DFT results

We ran LDA on Li2ZrGeN2O2 (space group #25) (remark: doubtful: it includes the strain energy of another functional's geometry) and found that its energy relative to the composition-weighted average of LiGeNO and LiZrNO in their Pmmn forms is 119.6 meV per atom.